Simulation summary

MgInBi (F-43m) by WC => volume 29.3 Å³/atom
Al₂SrC₂ (No. 164), -1% biaxial strain in the (0001) plane by HSE => calculated band gap 1.11 eV